Computed values

## Ni₃Sc₄O₆F₆ in I4̄3m, #217
r2SCAN meta-GGA results
magnetic moment: 0.10 μB/atom

## NiMgNaF₆ in P3̄1c, #163
r2SCAN meta-GGA results
magnetic moment: 0.00 μB/atom

## FeCo2Pt in Pmm2, +2.4% uniaxial strain along [010]
LDA (VWN) results
magnetic moment: 1.54 μB/atom

## molybdenum monophosphide in F4̄3m, #216
DFT (PBEsol) results
magnetic moment: 0.40 μB/atom